| formula | symmetry | case | theory | remark | result |
|---|---|---|---|---|---|
| GaP | F-43m | primary P recoil, 144-atom cell, T = 0 K, struck atom bound to 4 Ga atoms, initial momentum tilted about 3° from [111] and 68° from the direction of a bonding partner, Ga atom 4.0 Å forward along the recoil axis at a lateral offset of 2.0 Å | r2SCAN molecular dynamics | not checked against measurements; from the kinematics of one head-on collision with a free atom | minimum Xe ion energy to give the threshold recoil (for any lasting damage) 18.5 eV; minimum electron energy to give the threshold recoil (for any lasting damage) 141 keV |
| zinc-blende GaAs | F-43m | Ir on Ga's site, net spin 0 μB at charge +2 and 1 μB at charge +1 | DD-r2SCAN | - | mass-weighted displacement ΔQ between the charge states (+2/+1) 2.37 amu^½ Å; largest displacement of an atom between the charge states (+2/+1) 0.10 Å |
| Nb-doped cubic SrTiO3 (Pm-3m) with 3.7% of the Ti sites substituted (6.2×10²⁰ cm⁻³) | - | periodic charge-neutral doping, pristine r2SCAN lattice constants, SOC not included | LAK on r2SCAN geometries | the same calculation in HSE06 missed its lab check; forms that distort the whole host were lower | optical effective mass (undoped host with as many electrons in rigid bands) 0.748 m_e; unscreened plasma energy (undoped host with as many electrons in rigid bands) 1.07 eV |
| (101)-oriented α-cristobalite SiO2 with a single-silanol surface concentration of 4.9 × 10¹⁴ cm⁻² | - | V atom (in Cl2HOV; bonded to O and 2 Cl, and to O of the surface) of the adsorbed product of the step O-VCl3* + H2O → O-VCl2(OH)* + HCl (earlier: VCl4 binds at O-H and loses Cl as HCl), adsorbate coverage of 0.61 per nm² | HSE06 ΔSCF on r2SCAN+rVV10 geometries | its lab check passed, but had no case like this; its calibration, in a metal, may not carry over; the product may have lower forms; less sure, as electrons probably drifted into a level that the hole pulls down; about the mean of a spin-split line; less sure for a transition metal in a compound | core-level V 2p3/2 binding energy (from the vacuum level of the adsorbate-free surface, calibrated to one measured line) 522.53 eV |
| amorphous oxide with a metal composition of In:Ga:Zn = 4:1:1 | - | In atom (bonded to 5 O; 3.93 Å from the defect) at an O vacancy with one H 4.0 Å away (charge -1; as H on metal; the missing O was bonded to 4 In; the metals nearest to the vacant site are In at 1.7 Å, In at 1.9 Å, In at 2.0 Å, Zn at 3.7 Å and Ga at 3.8 Å) | r²SCAN | not checked against measurements; a learned potential made the glass; metals trap two of the electrons, and in HSE06 such forms are almost never as stable as charge +1; without the cell's charged background, about 0.2 eV higher per unit of positive charge; with the core hole its sign may differ | initial-state In 1s binding-energy shift (relative to its element's mean in the defect-free film) 0.00 eV; initial-state In 1s binding-energy shift (relative to the same atom without the defect) -0.13 eV |
| individual Zn adatom at the Ag(111) B-step with triangular microfacets | - | - | r2SCAN+rVV10 | this method missed its lab check on barriers; a lower route may have been missed | barrier for descending the step by a hop, from its upper edge 0.191 eV |
| clean Cu(100) | - | ordered monolayer of the alcohol C8H18O (R-OH → RO* + ½ H2, R = octyl) | rev-vdW-DF2 | this kind of calculation missed its lab check | packing density with the lowest energy per molecule (out of 3.94, 4.51 and 5.26) 5.26 molecules/nm² |
| (Y, Li) co-doped anatase TiO2 (1 Y_Ti + 1 Li_i in 16 f.u.) | - | lowest-energy config. found, stress = 0, SG P1, ideal anatase axes, a ≤ b, single domain, const. strain, T = 0 K | GGA-PBEsol | the same calculation in r2SCAN+rVV10 missed its lab check; the cell is polar, so this may be a frozen ferroelectric's response | mean static permittivity 52.8; static permittivity along a 61.1; static permittivity along b 68.4; static permittivity along c 29.0 |
| boron in place of an zirconium atom in amorphous Zr41Si11N48 | - | sample mean, one value per site | RPBE on r2SCAN geometries | not checked against measurements; a learned potential made the glass | substitution energy (against bulk B and bulk Zr) 2.16 eV |
| HfN | Fm-3m | Ca on Hf's site | r²SCAN | not checked against measurements | solution energy (against bulk Ca and bulk Hf) 0.27 eV |
| EtSH adsorbed on AlN(10-10), with one OH on each top Al and one H on each top N | - | not dissociated, surface concentration 1.08E14 cm-2 | ωB97M-V//r2SCAN+rVV10 | not checked against measurements; the surface is metastable, as it has a lower form | adsorption energy (negative if bound) -0.43 eV |
| diamond (C) | - | Ti at a substitutional site, total spin moment of 0 μB in the 0 charge state and 1 μB in the -1 charge state | HSE | - | mass-weighted displacement ΔQ between the charge states (0/-1) 3.61 amu^½ Å; largest displacement of an atom between the charge states (0/-1) 0.48 Å |
| reaction MoCp2Cl2* → MoCpCl2* + (Cp)* on Mo(110) precovered with 3.4 C2H5 per nm² | - | 1.75 nm² of surface per periodic cell | optB88-vdW//rev-vdW-DF2 | the same calculation in rev-vdW-DF2 missed its lab check on clean surfaces' barriers; any barrier to entering the layer is left out; only an estimate, as no saddle converged | energy of the transition state relative to the gas-phase reactant -1.59 eV |
| Al3Ti | I4/mmm | interstitial Ti, Ti-Al dumbbell on Al's site, oriented about ⟨001⟩, D022 structure | RPBE + dilute-defect thermodynamics with r2SCAN vibrations | not checked against measurements | log10 of the equilibrium concentration per lattice site at 400 °C (stoichiometric crystal) -30.7; log10 of the equilibrium concentration per lattice site at 400 °C (0.2 at.% excess Al) -35.4; log10 of the equilibrium concentration per lattice site at 400 °C (0.2 at.% excess Ti) -26.1 |
| clean Ru(0001) | - | ordered monolayer of the thiol C6H6S (R-SH → RS* + ½ H2, R = phenyl), molecules packed at 3.97 per nm², 2 to a cell | rev-vdW-DF2 | this kind of calculation missed its lab check; such tilts were far too large; a ring has leant over, and binds through its carbons | mean tilt of the tails from the surface normal 43.5 degrees |
| breakdown of CHCHCCHCHCHC already adsorbed on rhodium (100) into CCHCHCHC* and C2H2* | - | - | r2SCAN+rVV10//rev-vdW-DF2 | the same calculation in rev-vdW-DF2 missed its lab check | activation barrier from the adsorbed reactant 1.15 eV |
| amorphous Ga-Zn-O with Ga:Zn = 1:2 | - | Zn atom (bonded to 4 O; 1.97 Å from the defect) at an O vacancy (charge +2; the missing O was bonded to 1 Ga and 2 Zn; nearest metals Zn at 2.0 Å, Ga at 2.0 Å, Zn at 2.2 Å, Ga at 3.2 Å and Zn at 3.2 Å) | LAK on r2SCAN geometries | such values missed their lab check; a learned potential made the glass; includes a lasting rearrangement of the glass | quadrupole coupling C_Q of ⁶⁷Zn -20.0 MHz |
| hydroxylated anatase TiO2(001) slab with 4.7 terminally bound OH per nm² of surface | - | Cl atom (bonded to Mo; accepting an H bond from O; one of 4 alike) of intact adsorbed MoOCl4, adsorbate coverage of 0.78 per nm² | r2SCAN ΔSCF on r2SCAN+rVV10 geometries | not checked against measurements; the real surface's full reconstruction is left out | core-level Cl 2p3/2 binding-energy shift (relative to Cl bonded to Mo in gaseous MoOCl4) -1.39 eV; initial-state part of the Cl 2p3/2 shift (relative to Cl bonded to Mo in gaseous MoOCl4) -0.29 eV; final-state (screening) part of the Cl 2p3/2 shift (relative to Cl bonded to Mo in gaseous MoOCl4) -1.10 eV |
| elementary step MoI4* → MoI3* + I* on the Si termination of tetragonal MoSi2(112) at 19.4 nm⁻² Mo precoverage | - | 1.24 nm² of surface per periodic cell | harmonic transition-state theory on rev-vdW-DF2 | this method missed its lab check on clean surfaces' barriers; the barrier may be too high, as the path starts above the reactants' lowest state; the surface itself rearranges; the layer rearranges into a lower form than its reference; only an estimate, as no saddle converged; may be too fast, as any rise to the separated fragments isn't counted; further bonds break past the saddle | log10 of the reaction probability per collision from the gas (300 °C) 0.0 |
| reaction Co(iPr-amd)2(g) + 7/18 (CH3)2NNH2(g) → Co(s) + 17/9 HiPr-amd(g) + 7/18 CH3NCH2(g) + 5/18 CH3CN(g) + 1/3 HCN(g) | - | HiPr-amd: N,N'-diisopropylacetamidine, iPr-amd: N,N'-diisopropylacetamidinate | RPBE//rev-vdW-DF2 | this method missed its lab check, putting depositions too far uphill | electronic reaction energy -1.05 eV; reaction free energy with each gas at 1 bar (200 °C) -2.50 eV; reaction free energy with each gas at 1 bar (300 °C) -2.79 eV; reaction free energy with each gas at 1 bar (400 °C) -3.07 eV |
| ordered Hf0.5Zr0.5O2 | Pc | pair made of an O monovacancy and an Y atom occupying a Zr lattice site, O site, 1 Hf + 2 Zr neighbours at a mean 2.11 Å, net moment 1 μB at charge +2 and 0 μB at charge +1 | DD-r2SCAN | from an extrapolated curve; such values missed their lab check | relaxation energy (charge +2, from the geometry of charge +1) 1.15 eV; Huang Rhys factor (charge +2, from the geometry of charge +1) 34 |
| clean Ir(111) | - | band of the C-C stretch of CH bonded to two C and Ir (mixed with the bend of CH bonded to two C and Ir; the highest in wavenumber of 3 such; one mode per cell) at the reacting site after the step RuCp2 → Ru(C5H5)* + C5H5*, cell covering 1.0 square nanometres | GGA-PBEsol | such values missed their lab check in r2SCAN+rVV10; the product may have lower forms | harmonic wavenumber 1280 cm-1 |
| amorphous oxide with a metal composition of In:Ga:Zn = 2:1:1 | - | O atom (bonded to 3 In and 1 Ga; 3.28 Å from the defect) at an O vacancy with one H 2.6 Å away (charge -1; as H on metal; the missing O was bonded to 3 In; the metals nearest to the vacant site are In at 1.7 Å, In at 1.8 Å, In at 2.3 Å, In at 3.1 Å and Ga at 3.4 Å) | r²SCAN | not checked against measurements; a learned potential made the glass; it may ionize in a larger cell; metals trap two of the electrons, and in HSE06 such forms are almost never as stable as charge +1; without the cell's charged background, about 0.2 eV higher per unit of positive charge; with the core hole its sign may differ | initial-state O 1s binding-energy shift (relative to its element's mean in the defect-free film) 0.49 eV; initial-state O 1s binding-energy shift (relative to the same atom without the defect) -0.11 eV |
| bixbyite In2O3 | Ia-3 | pair made of a N atom occupying an O lattice site and a Mg atom occupying an In lattice site, charge +1, spin 1/2, on the In site with 6 O at a mean 2.19 Å, about C1 symmetry, nucleus: In with 5 O at 2.12 to 2.24 Å and 1 N at 2.29 Å, 2.29 Å from the atom with the most spin | HSE | the isotropic part lacks core polarization | principal ¹¹⁵In hyperfine value (smallest in size) -105 MHz; principal ¹¹⁵In hyperfine value (middle in size) -112 MHz; principal ¹¹⁵In hyperfine value (largest in size) -115 MHz |